Calculated properties

## Cu6La12O25 [C2]
DFT (r2SCAN) results
mean electron effective mass: 1.30 electron masses

## Ag2Cl6KY [R3]
r2SCAN+rVV10 results
mean electron effective mass: 0.46 electron masses

## Cl6K2Pa [C2/m]
r2SCAN+rVV10 results
mean electron effective mass: 14.00 electron masses

## C5H5BrCuIN2 [P21/c]
r2SCAN+rVV10 results
mean electron effective mass: 3.30 electron masses

## K3S6TbY2 [C2/m]
r2SCAN+rVV10 results
mean electron effective mass: 0.56 electron masses

## CKN7 [P21/c]
DFT (r2SCAN) results
mean electron effective mass: 7.10 electron masses

## Cl6CrCs2Sr [I4/mmm]
r2SCAN+U+rVV10 results
mean electron effective mass: 1.90 electron masses

## Cl6CsLiSb [P312]
r2SCAN+rVV10 results
mean electron effective mass: 10.00 electron masses

## (NO2)ClO4 [C2/c]
r2SCAN+rVV10 results
mean electron effective mass: 37.00 electron masses

## Li4O6OsSc [C2]
DFT (r2SCAN) results
mean electron effective mass: 6.70 electron masses

## Co2NaO6Te [R3]
r2SCAN+U results
mean electron effective mass: 5.70 electron masses

## GeRbSe4Sm [P212121]
r2SCAN+rVV10 results
mean electron effective mass: 1.00 electron masses

## Cl2I2MgRb2 [I4/mmm]
r2SCAN+rVV10 results
mean electron effective mass: 0.45 electron masses

## O33Ta12W [C2]
DFT (r2SCAN) results
mean electron effective mass: 0.80 electron masses

## C24H16N8O12 [P-1]
r2SCAN+rVV10 results
mean electron effective mass: 7.80 electron masses

## Ca3N6SnZr2 [C2/m]
DFT (r2SCAN) results
mean electron effective mass: 0.46 electron masses

## AgKSe2Zn [Cmme]
r2SCAN+rVV10 results
mean electron effective mass: 0.28 electron masses

## Ba2MnO3 [C2/c]
r2SCAN+U results
mean electron effective mass: 1.50 electron masses

## F6KRb3Tl2 [C2/m]
DFT (r2SCAN) results
mean electron effective mass: 0.62 electron masses

## I6In2KPm [R3]
r2SCAN+rVV10 results
mean electron effective mass: 2.70 electron masses

## Ag2BeGeS4 [I-4]
DFT (r2SCAN) results
mean electron effective mass: 0.26 electron masses

## KNa7O7Pb2 [P21/c]
DFT (r2SCAN) results
mean electron effective mass: 1.10 electron masses

## Na2NpSe4Sn [P2/m]
r2SCAN+rVV10 results
mean electron effective mass: 5.50 electron masses

## AlN2Sc [Pmc21]
DFT (r2SCAN) results
mean electron effective mass: 1.90 electron masses